DFT results

We ran r²SCAN+rVV10 on ReZn₂As₃O₁₃ [P3̄] and found that its ΔH_f is -1.54 eV atom⁻¹.

When the (112̄0) facet of GaInS₃ [R3m] is calculated with r²SCAN+rVV10, the ionization energy is 6.57 eV.

When Y2ZnF8 [C2] is calculated with r²SCAN, the mean atomic volume is 13.4 A^3/atom.

We ran optB86b-vdW on the (001) facet of GaS₂ [P4̄m2] and found that its vacuum work function is 6.55 eV.

We ran r²SCAN on BaGe₂ [Pnma] and found that its ΔH_f is -0.63 eV atom⁻¹.

We ran HSE06+D3 on AuAs₁₁S₁₂Br₁₂ [P1] and found that its mean atomic volume is 24.4 A^3/atom.

When Sn₇Pt₄Mg [I4̄2m] is calculated with GGA-PBEsol, the net magnetization is 0.00 μ_B/atom.

When the (0001) surface of Ti2Ta2C2Bi [P63/mmc] is calculated with r²SCAN, the vacuum work function is 4.82 eV.